{"compound": "(100)-oriented Sn2SbSe4 surface", "space_group": "Fdd2, No. 43", "system": "6.9 Å thick layer", "method": "HSE06", "remark": "doubtful: it includes the strain energy of another functional's geometry", "surface energy σ [J m-2]": 0.2}
{"compound": "MgCd2HgTe4", "space_group": "Pm", "system": "neutral Te vacancy (next to 1 Cd, 1 Hg and 2 Mg), 32-atom cell", "method": "HSE06", "calculated largest eigenvalue gap in the neighborhood of the Fermi level [eV]": 1.634, "calculated E_LUMO − E_HOMO [eV]": 1.634}